Task: estimate the transition-state theory on optB88-vdW//r2SCAN+rVV10 (no better than guessing on published processes) result for the initial uptake of tricarbonyl(cycloheptatriene)molybdenum after the inhibitor 3-hexyne (100 Pa; a full layer wherever it stays) on clean Mo(110) vs. a-Si3N4 bearing 4.3 NH2/nm² and 4.3 NH/nm² (precursor at 10 Pa) (remark: r2SCAN+rVV10 missed its lab check on sticking probabilities; first steps on ideal surfaces, not a film's selectivity; one patch of a glass that a learned potential made; the slab has a lower form; this approach missed its lab check on selectivity; uptake on Mo(110) is rough).
Answer: log10 of the uptake rate on Mo(110) over that on Si3N4 (150 °C) -14.3, log10 of the uptake rate on Mo(110) over that on Si3N4 (250 °C) -12.1 and log10 of the uptake rate on Mo(110) over that on Si3N4 (350 °C) -10.6